crystal, space group, case, method, result
Mo2Si3C5, R3m, -1% biaxial strain in the (0001) plane, HSE, DOS near E_F (about ±0.2 eV) 0.278 states/eV per atom; E_strained − E_unstrained 3.398 meV atom⁻¹; average of the two in-plane principal stresses (tension taken as positive) -4.853 GPa
orthorhombic ordered Hf0.5Zr0.5Al, Amm2, -, WC, DOS near E_F (about ±0.2 eV) 0.662 states/eV per atom; average v_F 4.227 10⁵ m/s
Zr2TiPd2In3, Amm2, -, BLYP, DOS near E_F (about ±0.2 eV) 0.817 states/eV per atom; spin polarization near E_F 6.05 %; max. atomic spin moment m_s 0.434 μB
orthorhombic HfPd5, Cmmm, -, HSE12s, DOS near E_F (about ±0.2 eV) 0.236 states/eV per atom